DFT results

SrCaZrTiO6 in I-4 by HSE06 → computed smallest direct gap 4.561 eV
SnZrBa$_2$O$_6$ in #123 by PBEsol → mean electron mass 0.31 electron masses